Calculated properties

DD-RSH-CAM predicts that a barium substitutional on germanium (Ba_Ge) in argutite (GeO2) has an emission linewidth at 300 K for electron capture by the 0 charge state of 0.66 eV.

PBEsol ΔSCF on r2SCAN+rVV10 geometries predicts that a surface Hf atom (bonded to 6 O, and to O of the adsorbate; 1.1 Å below the adsorbate-free surface's top heavy atom) beside reacted HCOOH (split into CHO2 (on Hf) and H (on O)) on clean (001)-oriented monoclinic HfO2 surface (coverage 0.95 per nm²) (remark: its lab check passed, but had no case like this; the surface is metastable, as it has a lower form; other products may be lower; less sure for a transition metal in a compound) has a ΔBE(Hf 4f7/2) vs. the substrate peak of 0.31 eV.

DFT-HSE06 predicts that a lead substitutional on zirconium (Pb_Zr) in m-ZrO2 (net spin 1 μB at charge -1 and 0 μB at charge -2) (remark: one charge is never the lowest (negative U); such barriers missed their lab check, and real ones can be far lower) has a classical e⁻ capture barrier (CCD curve crossing, q_initial = -1) of 0.51 eV and an electron capture barrier from Marcus theory (initial charge state -1) of 0.50 eV.

HSE06//r2SCAN+rVV10 gives the reaction O(surface) + F2(g) → 2 F(surface) + 1/2 O2(g) on fluorinated anatase TiO2(001), with 4.7 terminal F per nm², after replacing 3.1 O per nm² by 2 F each (1.28 nm² cell) (remark: not checked against measurements; a rebuilt layer, which a real surface needn't reach) an integral reaction energy at this coverage, averaged from zero coverage of -4.34 eV.